Calculated properties

Calculations on a neutral Cl monovacancy in Y2GeCl2 (space group #166) (35-site supercell, all Δμ = 0 relative to the elemental phases) with r2SCAN+D3(BJ) yield a formation enthalpy of 4.73 eV.
With r2SCAN+SOC, we obtain for a neutral Ga monovacancy (site 1 of 3) in SnGa4Pd3Ba2 (space group #21) (30-site supercell, all Δμ = 0 relative to the elemental phases) (remark: doubtful: it includes the strain energy of another functional's geometry) a formation enthalpy of 1.23 eV.
With DFT (LDA), we obtain for a neutral C interstitial in Ru4Al3B2 (space group P4/mmm) (36-atom cell, from the pure elements) (remark: doubtful: it includes the strain energy of another functional's geometry) a formation enthalpy of 2.62 eV.
Calculations on a neutral Nb monovacancy in VNbCSn (space group #187) (32-site supercell, all Δμ = 0 relative to the elemental phases) with r2SCAN+rVV10 (remark: doubtful: it includes the strain energy of another functional's geometry) yield a formation enthalpy of 2.73 eV.
With DFT (r2SCAN), we obtain for a neutral Sb-on-Sn antisite in ZnGaSnSb3 (space group Imm2) (30-atom cell, from the pure elements) a formation enthalpy of 0.89 eV.
Calculations on neutral C on the Ge site (site 2 of 3) in Ge3Si6C (space group #44) (50-site supercell, all Δμ = 0 relative to the elemental phases) with r2SCAN+D3(BJ)-ATM yield a formation enthalpy of 0.52 eV.
Calculations on neutral S on the Mo site (next to 4 S and 2 Se) in Mo3Nb2S7Se3 (space group #8) (45-site supercell, all Δμ = 0 relative to the elemental phases) with DFT (r2SCAN) (remark: doubtful: it includes the strain energy of another functional's geometry) yield a formation enthalpy of 5.46 eV.
With MACE-MPA-0 (machine-learned potential), we obtain for a neutral Ca interstitial in SrCaAuAl (space group Amm2) (24-atom cell, from the pure elements) a formation enthalpy of 1.66 eV.
With r2SCAN+SOC, we obtain for a neutral Se monovacancy (site 2 of 5) in Zn3Cd2Se5 (space group #160) (40-site supercell, all Δμ = 0 relative to the elemental phases) (remark: doubtful: it includes the strain energy of another functional's geometry) a formation enthalpy of 4.01 eV.
With DFT (PBEsol), we obtain for a neutral Cr monovacancy in MnCrVSi (space group #216) (32-site supercell, all Δμ = 0 relative to the elemental phases) a formation enthalpy of 0.91 eV.
With hybrid DFT (HSE06), we obtain for a neutral Pb monovacancy (site 2 of 4) in Pb7S5Se2 (space group #2) (28-site supercell, all Δμ = 0 relative to the elemental phases) (remark: doubtful: it includes the strain energy of another functional's geometry) a formation enthalpy of 2.71 eV.
Calculations on a neutral W monovacancy (site 1 of 2) in PtIr5W2 (space group #38) (32-site supercell, all Δμ = 0 relative to the elemental phases) with DFT (PBEsol) yield a formation enthalpy of 2.04 eV.
With AM05, we obtain for a neutral Pd monovacancy (10-fold site) in SnPdSc (space group #190) (36-site supercell, all Δμ = 0 relative to the elemental phases) (remark: doubtful: it includes the strain energy of another functional's geometry) a formation enthalpy of 2.38 eV.
With MACE-MPA-0 (machine-learned potential), we obtain for a neutral C interstitial defect in CuTaTi (space group #129) (24-site supercell, all Δμ = 0 relative to the elemental phases) a formation enthalpy of -0.93 eV.
Calculations on a neutral Sn vacancy in SrSn2Se3 (space group P-3m1) (24-atom cell, from the pure elements) with MACE-MPA-0 (machine-learned potential) yield a formation enthalpy of 1.00 eV.
Calculations on a neutral Ca vacancy in CaTcF6 (space group Fm-3m) (32-atom cell, from the pure elements) with DFT (r2SCAN) yield a formation enthalpy of 7.60 eV.